According to PBEsol on HSE06 geometries, a Si vacancy (charge -1; spin moment 1 μB; 2.9 Å into the Si from the interface; nearest its centre are Si at 1.8 Å, Si at 2.1 Å and Si at 2.2 Å) in a stack of (110)Si/SiO₂ structure (remark: atoms' shifts narrowly missed their lab check; one small model of the interface) has a defect-induced initial-state Si 2p core-level shift for one atom 3.6 Å from the defect center of -0.28 eV, a defect-induced initial-state Si 2p binding-energy shift averaged over 2 atoms 3.7 Å from the defect center of -0.33 eV, a defect-induced ΔE_B(Si 2p) (initial state, one atom 3.8 Å from the defect center, lower of 2 distinct values there) of -0.42 eV, an initial-state contribution to the defect-induced Si 2p binding-energy shift ΔE_B, averaged over 3 atoms 3.8 Å from the defect center (algebraically higher of 2 distinct shifts at that distance) of -0.31 eV, a change in Si 2p binding energy on introducing the defect (initial-state model, single-atom value, 3rd highest among 3 kinds of site 3.9 Å from the defect centre) of -0.44 eV and an initial-state contribution to the defect-induced Si 2p binding-energy shift ΔE_B of an individual atom 3.9 Å from the defect center (algebraically 2nd highest of 3 distinct shifts at that distance) of -0.32 eV.